Calculated properties

formula & symmetry & theory & result \\
\hline
Cs2RbAs2Cl9 & P-3m1 & r2SCAN+rVV10 & calculated minimum direct band gap 2.61 eV \\
TiSeS & P2$_{1}$/m & r2SCAN+rVV10 & average atomic basin volume of titanium from Bader analysis 9.1 Å³; average atomic basin volume of selenium from Bader analysis 27.8 Å³; average atomic basin volume of sulfur from Bader analysis 25.6 Å³ \\
NaCrF$_{4}$ (sodium chromium fluoride) & P2$_{1}$/c & r2SCAN+U & average QTAIM charge of Na 0.91 e; average QTAIM charge of Cr 2.08 e; average QTAIM charge of F -0.75 e \\
C$_{12}$H$_{8}$Cu$_{2}$N$_{4}$S$_{3}$ & P2/c & r2SCAN+rVV10 & formation energy per atom 0.07 eV per atom \\
YAgIn5 & P4/mmm & r2SCAN & hyperbolic bandwidth 0.00 eV; average interband dielectric loss factor ε″ over the 800–2500 nm band 48 \\
intermetallic Zr$_{2}$Bi & Cmcm & r2SCAN & D(E$_{F}$) 0.71 per eV per atom \\
C$_{7}$H$_{6}$ClFN$_{2}$S & P$\bar{1}$ & r2SCAN+rVV10 & V$_{zz}$(S) 21.5 ×10²¹ V/m²; S quadrupolar asymmetry parameter η$_{Q}$ 0.42; abs(C$_{Q}$) for S 36.1 MHz; S NQR frequency ν$_{NQR}$ (highest line) 18.6 MHz; V$_{zz}$(Cl) 36.2 ×10²¹ V/m²; Cl quadrupolar asymmetry parameter η$_{Q}$ 0.10 \\
intermetallic BaAg$_{5}$In$_{7}$ & Imm2 & r2SCAN & occupation n_5p per Ba atom 5.9; occupied Ba 5p band center relative to the Fermi level -13.81 eV; occupation n_4d per Ag atom 9.8; occupied Ag 4d band center relative to the Fermi level -5.22 eV; occupation n_5s per In atom 1.3; occupied In 5s band center relative to the Fermi level -5.40 eV \\